Calculated properties

According to PBEsol, rhombohedral Ge4P7N (space group #146) (remark: doubtful: the cell and its end members may not have kept one structure) has an E_mix (ref. GeN2 and GeP2, both Pa-3) of 72.80 meV per atom.